DFT results

Q: What does r2SCAN give for Cd₄S₇ (R3, rhombohedral)?
A: The formation enthalpy is -0.48 eV atom⁻¹.